Computed values

WCuLaKO₆ in P2₁/m, #11
functional: hybrid DFT (HSE06)
calculated band-gap energy: 3.82 eV

NaAlSe2 in Pna21, (011) surface
functional: DFT (r2SCAN)
γ_surf: 0.48 J/m²

HgCs₂ in P4₂/mnm, #136
functional: DFT (r2SCAN)
cell volume per atom: 77.3 Å^3/atom

Cs7Ca2H11 in I4/mmm
functional: G0W0 from r2SCAN (with r2SCAN's spin-orbit coupling added)
smallest direct bandgap in single-shot GW (G₀W₀) with spin–orbit effects: 5.01 eV
calculated energy difference between the lowest direct and fundamental quasiparticle gaps (G₀W₀ including spin–orbit coupling): 0.00 eV

Ga₂S₃ in P2₁, #4
functional: r2SCAN+rVV10
self-trapping energy EST of a hole: 0.19 eV
self-trapped hole level depth: 0.58 eV

Zn₇Li₉N₈ in F-43m, #216, (1 1 1) slab
functional: DFT (r2SCAN)
γ_surf: 0.82 J/m²

Mn₃O₈Te₂ in C2/m, #12
functional: r2SCAN+U+rVV10
remark: the magnetic order is undecided
total magnetic moment per atom: 0.38 μB/atom

SnCs₂O₃ in Cmcm, #63
functional: DFT (r2SCAN)
total magnetic moment per atom: 0.00 μB/atom

CrCaBa₂O₆ in Fm-3m, #225
functional: r2SCANh
cell volume per atom: 13.7 Å^3/atom

Ru3Zn in P21/m, (001) surface
functional: learned potential, on a structure that it relaxed and DFT didn't
CO adsorption energy from a machine learning potential (structure relaxed with that potential, not DFT): -0.73 eV

LiB₁₁C₃ in Ima2, #46
functional: DFT (r2SCAN)
formation energy per atom: -0.18 eV/atom

Co₃TlS₅ in C2/m, #12
functional: hybrid DFT (HSE06)
calculated smallest direct gap: 1.31 eV
calculated Eg^SOC: 0.74 eV

AuNb₂TaC₂S in R3m, #160
functional: DFT (r2SCAN)
formation energy per atom: -0.69 eV/atom

BiNb₃ in Pm-3n, #223
functional: DFT (r2SCAN)
formation energy per atom: -0.05 eV/atom

Bi₂Ba₈O₁₁ in P2₁/c, #14
functional: DFT (r2SCAN)
total magnetic moment per atom: 0.00 μB/atom

Ga₂Pd₂Ca in I4/mmm, #139
functional: DFT (r2SCAN)
total magnetic moment per atom: 0.00 μB/atom

AlPt₂NiFe₂ in P2/m, #10, (1 0 -1) slab
functional: DFT (r2SCAN)
γ_surf: 1.95 J/m²

Hf₃N₄ in Pnma, #62
functional: hybrid DFT (HSE06)
calculated band-gap energy: 1.09 eV
observed: Hf3N4 (cubic Th3P4 type, I-43d): band gap 1.8 eV (nearly direct; spectroscopy combined with theory, soft X-ray spectroscopy)

BiPr₇O₈I₈ in P4mm, #99
functional: the study of doping limits (r2SCAN+rVV10, against HSE06's band edges)
n-type pinning energy below the CBM: 1.13 eV

NiLaC₂ in Amm2, #38, (1 0 0) slab, NSP calculation
functional: DFT (PBEsol)
work function φ: 2.34 eV

HfY₂O₅ in Pnma, #62
functional: DFT (r2SCAN)
cell volume per atom: 13.7 Å^3/atom

NbPtYO₆ in Pna2₁, #33
functional: DFT (r2SCAN)
total magnetic moment per atom: 0.00 μB/atom

VAg₂CsS₄ in Ama2, #40
functional: r2SCAN+rVV10
cell volume per atom: 26.5 Å^3/atom

TiGeF₆ in P-1, #2, (0 0 1) slab
functional: DFT (r2SCAN)
ionization potential (IP): 8.37 eV

Al₁₆CdNi₃₁Hf₁₆ in I-43m, #217
functional: DFT (r2SCAN)
formation energy per atom: -0.60 eV/atom

In₈Ag₈SbTe₇S₇At in P1, #1
functional: HSEsol
calculated band-gap energy: 0.84 eV

RaBa₂₃Bi₁₅O₆₄N in R3m, #160
functional: DFT (r2SCAN)
calculated density: 6.58 g/cm^3
energy above the lowest-energy combination of other phases: 114 meV/atom
cohesive energy Ec: 4.47 eV/atom

SrLi₄Sb₂ in R-3m, #166
functional: HSE06+D3
calculated band-gap energy: 1.06 eV

SrIr2O6 in P-31m
functional: DFT (r2SCAN)
calculated density: 7.46 g/cm^3
cohesive energy Ec: 5.08 eV/atom

YBaGe in I4/mmm, #139, (0 0 1) slab
functional: DFT (r2SCAN)
γ_surf: 0.28 J/m²

InCo₂Th₂ in P4/mbm, #127
functional: DFT (PBEsol)
bulk modulus B: 114 GPa

KHg2 in P6/mmm
functional: DFT (r2SCAN)
calculated density: 7.85 g/cm^3
energy above the lowest-energy combination of other phases: 14 meV/atom
cohesive energy Ec: 0.88 eV/atom
density of states at the Fermi energy: 0.51 per eV per atom
observed: KHg2 (α, KHg2 type, orthorhombic, Imma): density 7.95 g/cm³